Computed values

N on O's site with added H near the interface of amorphous Al2O3 on ZnO(11-20), depth in ZnO = 2.3 Å, relative to interface 1 by TASK (remark: one site in one model; the passivant doesn't stay bonded at the defect; the same calculation in HSE06 missed its lab check) => transition level above valence band of ZnO (+1/0) 0.19 eV